Computed values

Formula, Space group, System, Theory, Result
Cs3Sr2PuO6, C2/m, -, r2SCAN, total magnetic moment per atom 0.00 μB per atom
SrFeGe, P4/nmm, -, r2SCAN, ΔHf -0.32 eV per atom
HfCo2Zn, P4/mmm, -, r2SCAN, ΔHf -0.23 eV per atom
YNbPt2Sn2, Pmn2_1, Sn-119 Mossbauer data, r2SCAN, average isomer shift relative to CaSnO3 or SnO2 1.56 mm/s
Y2Rh3Ge, P63/mmc, -, r2SCAN, Y 4d partial density of states at the Fermi level per eV per Y atom 0.50; Rh 4d partial density of states at the Fermi level per eV per Rh atom 0.60; Ge 4s partial density of states at the Fermi level per eV per Ge atom 0.058; Ge 4p partial density of states at the Fermi level per eV per Ge atom 0.57
Rb2MnBr4, P2_1/m, -, HSE06, calculated min. direct gap 4.81 eV
FrNi(SeO4)2, P-1, -, r2SCAN+U, electron density-of-states effective mass 8.7 m_0; conduction-band effective DOS at room temperature 6.4e+20 cm^-3; splitting between the lowest CB and the next like-spin CB 1.97 eV; effective mass (holes) 8.3 m_0; valence-band density-of-states effective mass 7.7 m_0; effective density of states at the valence band edge at room temperature 5.3e+20 cm^-3
Sc4C2PH, Cmcm, -, r2SCAN, ΔHf -1.00 eV per atom